{"formula": "amorphous oxide with a metal composition of In:Ga:Zn = 5:1:6", "case": "Zn atom (bonded to 4 O; 2.71 Å from the defect) at interstitial H (charge -1; as a hydroxyl; nearest metals Zn at 2.5 Å, Zn at 2.6 Å, Ga at 2.6 Å, Zn at 2.7 Å and Zn at 3.0 Å)", "xc": "r²SCAN", "remark": "such values missed their lab check; a learned potential made the glass; it may ionize in a larger cell; metals trap two of the electrons, and in HSE06 such forms are almost never as stable as charge +1; includes a lasting rearrangement of the glass", "⁶⁷Zn quadrupolar coupling constant C_Q [MHz]": 38.1, "quadrupole asymmetry parameter η": 0.47}
{"formula": "2-atom Mn cluster on bare β-Si3N4(0001)", "case": "minimum-energy surface-parallel geometry", "xc": "r2SCAN+rVV10", "remark": "the flat form may be barely stable, or a saddle; the surface is metastable, as it has a lower form", "shortest Mn-Mn bond length in the cluster [Å]": 2.65, "shortest adsorbate–N(surface) distance [Å]": 1.96, "net Bader charge of the cluster [e]": 1.71, "total Hirshfeld spin moment of the cluster [μB]": 0.0, "metal–support adhesion energy of the whole cluster, with the free cluster held in its adsorbed shape (positive if bound) [eV]": 7.01}